atomic sulfur incorporated interstitially just below the Al-terminated (001) facet of θ-CuAl₂, S in its lowest-energy position at 2.15–5 Å depth, 1.4 atoms nm⁻² by rev-vdW-DF2 (remark: this method missed its lab check on pure metals) -> energy of absorption of sulfur with respect to gaseous H₂S minus H₂ (negative when exothermic) 0.73 eV, energy difference ΔE with respect to S at the surface adsorption site 3.00 eV
subsurface O_i in Al₃Ti(110) (Al termination), O in its lowest-energy position at 2.15–5 Å depth, 1.4 atoms nm⁻² by RPBE on rescaled rev-vdW-DF2 geometries (remark: the same calculation in rev-vdW-DF2 missed its lab check on pure metals) -> energy of absorption of oxygen with respect to gaseous H₂O minus H₂ (negative when exothermic) 0.24 eV, energy difference ΔE with respect to O at the surface adsorption site 1.78 eV
interstitial nitrogen in the subsurface region of stepped Ir(211), N in its lowest-energy position at 2.15–4.3 Å depth, 1.4 atoms nm⁻² by BEEF-vdW on rescaled rev-vdW-DF2 geometries (remark: the same calculation in rev-vdW-DF2 missed its lab check on pure metals) -> E_abs(N) vs. NH₃(g) − 3/2 H₂(g) (exothermic if < 0) 3.60 eV, energy difference ΔE with respect to N at the surface adsorption site 3.26 eV
subsurface C_i beneath Al/Rh-terminated RhAl(110), C in its lowest-energy position at 2.15–4.3 Å depth, 1.3 atoms nm⁻² by r²SCAN+rVV10 on rescaled rev-vdW-DF2 geometries (remark: the same calculation in rev-vdW-DF2 missed its lab check on pure metals) -> C absorption energy relative to CH₄(g) − 2 H₂(g) (negative if exothermic) 5.27 eV, energy difference ΔE with respect to C at the surface adsorption site 2.06 eV
subsurface H_i beneath Al/Ir-terminated IrAl(110), H in its lowest-energy position at 2.15–4.3 Å depth, 2.0 atoms nm⁻² by RPBE on rescaled rev-vdW-DF2 geometries (remark: the same calculation in rev-vdW-DF2 missed its lab check on pure metals) -> hydrogen absorption energy E_abs referenced to gas-phase 1/2 H₂ (negative values are exothermic) 1.36 eV, energy difference ΔE with respect to H at the surface adsorption site 1.86 eV
S at a subsurface interstitial site of Si-terminated C54-TiSi₂(111), axes a < b < c, 1.5 S atoms/nm², most stable site 2.15 to 4.3 Å deep by rev-vdW-DF2 (remark: this method missed its lab check on pure metals; the clean surface is partly reconstructed; metastable, as a structure with a displaced host atom lies over 1 eV lower) -> energy of absorption of sulfur with respect to gaseous H₂S minus H₂ (negative when exothermic) 3.76 eV, energy difference ΔE with respect to S at the surface adsorption site 5.17 eV
subsurface B_i beneath Al/Ni-terminated NiAl(110), 1.4 × 10¹⁴ B atoms/cm², most stable position down to a depth of 2.15 Å by BEEF-vdW on rescaled rev-vdW-DF2 geometries (remark: the same calculation in rev-vdW-DF2 missed its lab check on pure metals) -> E_abs(B) vs. BH₃(g) − 3/2 H₂(g) (exothermic if < 0) 0.62 eV, energy difference ΔE with respect to B at the surface adsorption site 0.69 eV
subsurface C_i beneath Ni/Si-terminated NiSi(111), axes b < a < c, 1.3 C atoms/nm², most stable site up to 2.15 Å deep by RPBE on rescaled rev-vdW-DF2 geometries (remark: the same calculation in rev-vdW-DF2 missed its lab check on pure metals; a host atom moved far off its site) -> C absorption energy relative to CH₄(g) − 2 H₂(g) (negative if exothermic) 3.26 eV, energy difference ΔE with respect to C at the surface adsorption site 1.04 eV
interstitial fluorine just below the silicon-terminated (112) surface of tetragonal MoSi₂, 1.2 × 10¹⁴ F atoms/cm², most stable position down to a depth of 2.15 Å by rev-vdW-DF2 (remark: this method missed its lab check on pure metals; a host atom moved far off its site) -> F absorption energy relative to gas-phase HF − ½ H₂ (negative = exothermic) 2.12 eV, energy difference ΔE with respect to F at the surface adsorption site 3.88 eV
C absorbed interstitially just under the (110) surface of Mo, 1.8 × 10¹⁴ C atoms/cm², most stable position down to a depth of 2.15 Å by rev-vdW-DF2 (remark: this method missed its lab check on pure metals) -> C absorption energy relative to CH₄(g) − 2 H₂(g) (negative if exothermic) 1.67 eV, energy difference ΔE with respect to C at the surface adsorption site 0.60 eV
subsurface interstitial H under the ferromagnetic Co(0001) surface, 2.1 × 10¹⁴ H atoms/cm², most stable position down to a depth of 2.15 Å by rev-vdW-DF2 (remark: this method missed its lab check on pure metals) -> hydrogen absorption energy E_abs referenced to gas-phase 1/2 H₂ (negative values are exothermic) 0.26 eV, energy difference ΔE with respect to H at the surface adsorption site 0.82 eV
B absorbed interstitially just under the (0001) surface of Ru, 1.7 × 10¹⁴ B atoms/cm², most stable position down to a depth of 2.15 Å by RPBE on rescaled rev-vdW-DF2 geometries (remark: the same calculation in rev-vdW-DF2 missed its lab check on pure metals) -> E_abs(B) vs. BH₃(g) − 3/2 H₂(g) (exothermic if < 0) -0.24 eV, energy difference ΔE with respect to B at the surface adsorption site 0.61 eV